Simulation summary

Crystal	Space group	Case	Functional	Remark	Result
gaseous SnF4(thf)⁻	-	doublet, in loosely held pieces, anion of: tetrafluoro(tetrahydrofuran)tin	ωB97X-D3(BJ)	-	zero-point energy 3.417 eV
decomposition of adsorbed BH₂OC(CF₃)(CHC(CF₃)(O)) to adsorbed hfac and BH₂ on Rh(211)	-	hfac: hexafluoroacetylacetonate	RPBE//rev-vdW-DF2	not checked against measurements	reaction energy (each species adsorbed separately) 0.05 eV
TiN	Fm-3m	in tension along [221], other stresses relaxed	PBEsol	not checked against measurements; in r2SCAN an instability sets in before the peak	engineering tensile strain at the peak stress 32.5 %
gaseous W(C6H6)(CO)2	-	name: (benzene)dicarbonyltungsten	ωB97M-V//ωB97X-D3(BJ)	-	electronic energy of the triplet relative to the singlet 0.20 eV
Hg substituting for Al at the Σ7 (321)[-111] symmetric tilt grain boundary in fcc Al	-	boundary decorated with one Hg atom per 0.30 nm², elongated along its normal at 0 K with the cross-section held fixed, bicrystal cell of 52 sites, smallest width 4.9 Å, interboundary distance 14 Å	PBEsol	not checked against measurements; the boundary with Hg rearranged before its highest stress; too small to tell from the scatter between runs	change in the ideal tensile strength from the clean boundary's -9.3 %
Al on Mo's site in free-standing monolayer 2H-MoTe2	-	-	dielectric-dependent range-separated hybrid r2SCAN	such values missed their lab check	transition level above valence band (+1/0) 0.19 eV; transition level below conduction band (+1/0) 1.72 eV; transition level relative to the vacuum level (+1/0) -5.21 eV; transition level above valence band (0/-1) 1.09 eV; transition level below conduction band (0/-1) 0.81 eV; transition level relative to the vacuum level (0/-1) -4.30 eV
TiBr₂* + H* → TiBr* + HBr* on γ-TiAl(110) (Al termination)	-	-	harmonic transition-state theory on RPBE//rev-vdW-DF2	-	log10 of the backward rate constant in s⁻¹ (300 °C, per site at unit coverages) 11.3
monoclinic ZrO2	P21/c	Ru on Zr's site, net spin 0 μB at charge -2 and 1 μB at charge -3	HSE06	one charge is never the lowest (negative U)	mass-weighted displacement ΔQ between the charge states (-2/-3) 10.73 amu^½ Å; largest displacement of an atom between the charge states (-2/-3) 1.00 Å
a free-standing (001) film of 6 cation layers cut from polar orthorhombic (Pca21) Hf0.5Zr0.5O2	-	polar axis c, Hf and Zr in alternate planes, with 1 NH3 taken up on each face per 26 Å² cell, faces named by its polarization as cut	r2SCAN+rVV10	not checked against measurements; the film left that phase as it relaxed, and what it became depends on the search	effective coordination number in cation layer 1 (counted from the polarization's positive face) 6.0; effective coordination number in cation layer 2 (counted from the polarization's positive face) 6.7; effective coordination number in cation layer 3 (counted from the polarization's positive face) 6.8; effective coordination number in cation layer 4 (counted from the polarization's positive face) 6.8; effective coordination number in cation layer 5 (counted from the polarization's positive face) 6.7; effective coordination number in cation layer 6 (counted from the polarization's positive face) 5.8
MgO	Fm3̄m, #225	Mg monovacancy (VMg), charge 0, spin 1, about D4h symmetry, nucleus: Mg with 6 O at 2.01 to 2.23 Å, 2.23 Å from the atom with the most spin, mean of 2 alike	DD-PBE0 on HSE06 geometries	HSE06, which gave the structure, may spread the hole too far	quadrupole coupling eQVzz/h of ²⁵Mg 7.28 MHz; net spin on the atom (in its Voronoi cell) 0.010 electrons
MoCl₄ adsorbed on Mo(110) already carrying 10.7 NH adsorbates per square nanometre	-	periodic surface cell of 1.12 square nanometres	rev-vdW-DF2	the layer rearranges into a higher form than its reference, and a lower one may exist; an adsorbed state may be short-lived	shortest bond from adsorbate Mo to surface Mo 2.59 Å; shortest bond from adsorbate Cl to surface Mo 2.59 Å; longest Mo-Cl bond length within the adsorbate 2.63 Å
gas-phase dissociative ionization e⁻ + AlMe(Me-amd) → Al(Me-amd) + CH3⁺ + 2 e⁻	-	Me-amd: N,N'-dimethylacetamidinato	r2SCAN-D4//ωB97X-D3(BJ)	not checked against measurements	thermochemical threshold energy at 0 K 12.31 eV
amorphous SiO₂ with a surface OH concentration of 4.1 × 10¹⁴ cm⁻²	-	etch step (*O)SiF3 + HCl(g) → *OH + SiClF3(g) (HCl breaking the last Si-O back bond; once the site has reacted with 2 HF), Si site, starting bonds (Å): F 1.56, F 1.57, F 1.57, O 1.60, cell 1.45 nm²	r2SCAN+rVV10	not checked against measurements; a better way to the gas may need less; one patch of a glass that a learned potential made; one site of one small amorphous model; the surface is metastable, as it has a lower form	desorption energy of the gaseous product 0.42 eV
a-InGaZnO₄ cooled at a rate of 3 × 10¹² K/s	-	Ga atom (neighbours O at 1.88, 1.91, 2.06 and 2.08 Å; H at 1.60 Å; nearest metal Ga at 3.05 Å; 1.58 Å from the defect) at an O vacancy holding two H (charge 0; as two H on metals; the missing O was bonded to 3 Ga; nearest metals Ga at 1.6 Å, Ga at 2.1 Å, Ga at 2.8 Å, Ga at 2.9 Å and Zn at 3.3 Å)	HSE06 on r2SCAN geometries	such values missed their lab check; a learned potential made the glass; includes a lasting rearrangement of the glass	quadrupole coupling C_Q of ⁷¹Ga -25.9 MHz; field-gradient asymmetry η 0.30
Cu₂O(100) slab with 5.6 bridge-bonded OH per nm² (native Cu oxide model)	-	reaction C4H9S* → C4H8 + SH* at a full inhibitor layer of butanethiol (bound by BuSH + OH* → C4H9S* + H2O; 5.6 per nm²), 1.43 nm² periodic slab model	transition-state theory on rev-vdW-DF2//r2SCAN+rVV10	r2SCAN+rVV10 missed its lab check on layers' densities and losses	log10 of the net rate per site in s⁻¹, ignoring competing reactions (150 °C) -14.6; log10 of the net rate per site in s⁻¹, ignoring competing reactions (250 °C) -9.3; log10 of the net rate per site in s⁻¹, ignoring competing reactions (350 °C) -5.7; log10 of the net rate per site in s⁻¹, ignoring competing reactions (450 °C) -3.1
OH adsorbed at the a-Si₃N₄ surface with 4.3 nm⁻² NH₂ and 4.3 nm⁻² NH	-	0.86 intact molecules per nm²	r2SCAN+rVV10 in VASP	not checked against measurements; one small patch, and a learned potential made the glass; the surface is metastable, as it has a lower form; a bond of the surface opens	adsorption energy (negative if bound) -2.92 eV
Al(N(CH₃)₂)Cl₂ adsorbed at the Al/Sc-terminated (111) face of Al₃Sc	-	-	rev-vdW-DF2	-	longest Al-Cl bond length within the adsorbate 2.23 Å
the Σ13 (320)[001] symmetric tilt grain boundary in rutile SnO2	-	-	r2SCAN	not checked against measurements	work of cleaving the perfect crystal on the boundary's planes 3.78 J/m²
Mn substitution for Al at the coincidence-lattice interface between Al₃Sc(111) and O-terminated α-quartz SiO₂(0001)	-	minimum-energy site, areal solute density 1/0.87 nm⁻², commensurate 3:4 surface cells, θ = 30°, ε(SiO₂) = 1.7%, 1.7%	r2SCAN	an idealized interface, with no sites tried inside the SiO2; the partner has distorted; a lower structure may exist	shortest Mn-Al distance from the solute 2.56 Å; shortest Mn-Sc distance from the solute 2.89 Å; Hirshfeld magnetic moment of the Mn solute 3.63 μB; Voronoi volume of the Mn solute 17.6 Å³
Co_Al at the Σ3 (111)[11̄0] STGB in CsCl-type RhAl	-	one impurity atom per 0.61 nm²	RPBE	not checked against measurements	segregation energy from a substitutional site in bulk RhAl (negative if bound) (most stable site) -0.18 eV
Si(100)-2×1:H, with a single H on every dimer atom	-	reaction hexyne → C6H10* (in which the surface's Si-Si bond parts; hexyne = 3-hexyne), 1.18 nm² periodic slab model	rev-vdW-DF2//r2SCAN+rVV10	r2SCAN+rVV10 missed its lab check on barriers	activation barrier (from the adsorbed state) 1.68 eV; transition-state energy (relative to the separated reactants) 1.30 eV
otherwise H-terminated Ge(110)	-	band of the antisymmetric deformation of GeH3 bonded to Ge (2 modes per cell) at the reacting site after the step GeH4(g) → GeH3* + H* (at two bonded surface atoms (bare Ge and bare Ge)), slab model with a cell area of 1.4 nm²	r2SCAN+rVV10	the product may have lower forms	harmonic wavenumber of the band's lowest mode 871 cm-1; harmonic wavenumber of the band's highest mode 875 cm-1
gas-phase DEA reaction GaFI₂ + e⁻ → GaFI + I⁻	-	-	B2GP-PLYP-D3(BJ)//ωB97X-D3(BJ)	not checked against measurements	thermochemical threshold energy at 0 K -0.05 eV
gas-phase reaction BF3(NMe3) → BF3 + NMe3	-	-	a collision-limit estimate on ωB97M(2)//PBE0-D3(BJ)	not checked against measurements	log10 of an upper bound on the high-pressure rate constant in s⁻¹ (200 °C) 5.4; log10 of an upper bound on the high-pressure rate constant in s⁻¹ (300 °C) 7.7; log10 of an upper bound on the high-pressure rate constant in s⁻¹ (400 °C) 9.3